DFT results

AgZnGaTe3 [Cm] by r2SCAN+rVV10 and r2SCAN (remark: signs depend on the cell's orientation) => piezoelectric strain coefficient (d31) 0.3 pC/N, piezoelectric strain coefficient (d32) 0.5 pC/N, piezoelectric strain coefficient (d33) -0.1 pC/N, piezoelectric strain coefficient (d35) 0.2 pC/N
CaCo3C4O12 [#1] by r2SCAN+U and HSE06 (remark: signs depend on the cell's orientation) => piezoelectric strain coefficient (d11) -0.6 pC/N, piezoelectric strain coefficient (d12) -2.0 pC/N, piezoelectric strain coefficient (d13) 2.2 pC/N, piezoelectric strain coefficient (d14) -2.3 pC/N, piezoelectric strain coefficient (d15) 8.6 pC/N, piezoelectric strain coefficient (d16) -9.0 pC/N
BiTeO4 [#9] by r²SCAN (remark: signs depend on the cell's orientation) => piezoelectric strain coefficient (d31) 12.0 pC/N, piezoelectric strain coefficient (d32) 9.0 pC/N, piezoelectric strain coefficient (d33) -25.2 pC/N, piezoelectric strain coefficient (d35) -11.0 pC/N
CoBaTeO6 [#5] by r2SCAN+U and HSE06 (remark: signs depend on the cell's orientation) => piezoelectric strain coefficient (d14) -0.6 pC/N, piezoelectric strain coefficient (d16) -3.8 pC/N, piezoelectric strain coefficient (d21) -3.4 pC/N, piezoelectric strain coefficient (d22) 3.4 pC/N, piezoelectric strain coefficient (d23) 0.3 pC/N, piezoelectric strain coefficient (d25) 6.2 pC/N
AlGaTe3 [#9] by r2SCAN+rVV10 and r2SCAN (remark: signs depend on the cell's orientation) => piezoelectric strain coefficient (d31) 0.5 pC/N, piezoelectric strain coefficient (d32) 1.4 pC/N, piezoelectric strain coefficient (d33) 0.1 pC/N, piezoelectric strain coefficient (d35) -0.4 pC/N
BaCu2SnSeS3 [P1] by r2SCAN+rVV10 and r2SCAN (remark: signs depend on the cell's orientation) => piezoelectric strain coefficient (d21) 3.4 pC/N, piezoelectric strain coefficient (d22) -4.8 pC/N, piezoelectric strain coefficient (d23) 2.1 pC/N, piezoelectric strain coefficient (d24) -8.8 pC/N, piezoelectric strain coefficient (d25) 0.2 pC/N, piezoelectric strain coefficient (d26) 5.2 pC/N
AlGaZnTe3Se [#1] by r2SCAN+rVV10 and r2SCAN (remark: signs depend on the cell's orientation) => piezoelectric strain coefficient (d11) -0.7 pC/N, piezoelectric strain coefficient (d12) 0.4 pC/N, piezoelectric strain coefficient (d13) 0.3 pC/N, piezoelectric strain coefficient (d14) -1.6 pC/N, piezoelectric strain coefficient (d15) -1.4 pC/N, piezoelectric strain coefficient (d16) 0.1 pC/N
Ag3FeF8 [P1] by PBEsol+U (remark: signs depend on the cell's orientation) => piezoelectric strain coefficient (d11) -1.6 pC/N, piezoelectric strain coefficient (d12) 1.5 pC/N, piezoelectric strain coefficient (d13) -0.2 pC/N, piezoelectric strain coefficient (d14) -1.6 pC/N, piezoelectric strain coefficient (d15) 0.3 pC/N, piezoelectric strain coefficient (d16) 2.6 pC/N
Ru3Ti2Sb2 [#160] by r²SCAN (remark: signs depend on the cell's orientation) => piezoelectric strain coefficient (d15) 7.3 pC/N, piezoelectric strain coefficient (d22) 5.3 pC/N, piezoelectric strain coefficient (d31) 1.4 pC/N, piezoelectric strain coefficient (d33) -3.6 pC/N
MoMnMg2O6 [#1] by r2SCAN+U and HSE06 (remark: signs depend on the cell's orientation) => piezoelectric strain coefficient (d11) -2.3 pC/N, piezoelectric strain coefficient (d12) 1.7 pC/N, piezoelectric strain coefficient (d13) 1.1 pC/N, piezoelectric strain coefficient (d14) 3.3 pC/N, piezoelectric strain coefficient (d15) 3.9 pC/N, piezoelectric strain coefficient (d16) -1.5 pC/N
ZnGeSe2 [#156] by r2SCAN+rVV10 and r2SCAN (remark: signs depend on the cell's orientation) => piezoelectric strain coefficient (d15) 16.6 pC/N, piezoelectric strain coefficient (d22) 8.9 pC/N, piezoelectric strain coefficient (d31) -2.1 pC/N, piezoelectric strain coefficient (d33) 17.4 pC/N
sulvanite-type copper tantalum selenide by r²SCAN (remark: signs depend on the cell's orientation) => piezoelectric strain coefficient (d14) -5.5 pC/N
V2ScAgO7 [#5] by r²SCAN (remark: signs depend on the cell's orientation) => piezoelectric strain coefficient (d34) 4.0 pC/N, piezoelectric strain coefficient (d36) -5.9 pC/N
HgIn4P4S [R3m] by r2SCAN+rVV10 and r2SCAN (remark: signs depend on the cell's orientation) => piezoelectric strain coefficient (d15) -2.6 pC/N, piezoelectric strain coefficient (d22) -0.6 pC/N, piezoelectric strain coefficient (d31) -0.5 pC/N, piezoelectric strain coefficient (d33) 2.4 pC/N
InSe3 [P1] by r2SCAN+rVV10 and r2SCAN (remark: signs depend on the cell's orientation) => piezoelectric strain coefficient (d11) 7.1 pC/N, piezoelectric strain coefficient (d12) -5.0 pC/N, piezoelectric strain coefficient (d13) -13.2 pC/N, piezoelectric strain coefficient (d14) -38.6 pC/N, piezoelectric strain coefficient (d15) 1.3 pC/N, piezoelectric strain coefficient (d16) -9.4 pC/N
ZrBaGe2O7 [#5] by r²SCAN (remark: signs depend on the cell's orientation) => piezoelectric strain coefficient (d14) -2.6 pC/N, piezoelectric strain coefficient (d16) 12.7 pC/N, piezoelectric strain coefficient (d21) 0.3 pC/N, piezoelectric strain coefficient (d22) -2.8 pC/N, piezoelectric strain coefficient (d23) -0.8 pC/N, piezoelectric strain coefficient (d25) 1.6 pC/N